DFT results

| Compound | Theory | E_coh [eV per atom] |
|---|---|---|
| InS2Tl-III | r2SCAN+rVV10 | 3.33 |